Calculated properties

When neutral O_i in Co3NiSi8 (I4/mmm, #139) (24-atom host supercell) is calculated with DFT (PBE), the largest atomic shift in the host crystal is 0.353 Å.
When a neutral P-on-In antisite (next to 1 N) in In2NP (R3m) (28-atom cell) is calculated with r2SCAN meta-GGA, the largest atomic shift in the host crystal is 0.409 Å.